{"formula": "trigonal Sc2HfN3", "sg": "P-3m1", "case": "neutral V_{Hf}, simulation box of 24 atoms", "xc": "DFT-PBEsol", "density of states within about 0.4 eV of the Fermi level [states/eV per atom]": 0.115}
{"formula": "cubic Mg2NiCu", "sg": "Fm-3m", "xc": "DFT (LDA)", "remark": "without LO-TO splitting", "top optical phonon [cm-1]": 313}
{"formula": "monoclinic In4AlAs3Sb2", "sg": "Cm", "xc": "vdW-DF2", "calculated band gap [eV]": 0.0}
{"formula": "tetragonal Ca2RuPt3Si4", "sg": "P-4m2", "case": "neutral V_{Pt} (4-fold site), simulation box of 40 atoms", "xc": "AM05", "density of states within about 0.4 eV of the Fermi level [states/eV per atom]": 0.435}
{"formula": "monoclinic Bi3SeS3", "sg": "P21/m", "xc": "DFT-PBEsol", "lowest optical phonon at the zone centre (negative if imaginary) [cm⁻¹]": 24.23}
{"formula": "trigonal Hf3TaS7Se", "sg": "P3m1", "case": "neutral V_{S} (site 4 of 7), simulation box of 36 atoms", "xc": "r2SCAN-L", "density of states within about 0.4 eV of the Fermi level [states/eV per atom]": 0.217}
{"formula": "LiVSi2O6 pyroxene", "case": "(001) slab, film thickness 4.9 Å", "xc": "DFT-HSE06", "calculated band gap [eV]": 3.1}
{"formula": "monoclinic NbMo3S3Se5", "sg": "Cm", "case": "N_{S} (next to 2 Mo and 1 Nb), substitution level 1/6", "xc": "r2SCAN+rVV10", "remark": "doubtful: it includes the strain energy of another functional's geometry", "substitution energy [eV]": 1.7}
{"formula": "Ca2MnO4", "case": "(010) film, about 14 Å thick (on the ordered crystal's own axes), with Pb for the outermost Ca", "xc": "PBEsol+DMFT", "largest lasting moment of a d shell in the paramagnet [μB]": 3.015, "largest instantaneous moment of a d shell [μB]": 3.206}
{"formula": "monoclinic CaPtAl4", "sg": "P21/m", "case": "Pb_{Al} (4-fold site), substitution level 1/16", "xc": "DFT-HSE06", "density of states within about 0.4 eV of the Fermi level [states/eV per atom]": 0.257}
{"formula": "rhombohedral CoPdSi4", "sg": "R-3m", "case": "neutral Si_{Co}, simulation box of 24 atoms", "xc": "DFT-r2SCAN", "density of states within about 0.4 eV of the Fermi level [states/eV per atom]": 0.269}
{"formula": "tetragonal CeRu4Sn6", "sg": "I-42m", "xc": "N12", "energy of formation [eV/atom]": -0.5}